First-principles data

gas-phase reaction Si2Cl6 + H2O → SiCl3(OH) + SiHCl3 / r2SCAN-D4//PBE0-D3(BJ) (remark: not checked against measurements) / ΔH(298 K) of reaction: -108.3 kJ mol⁻¹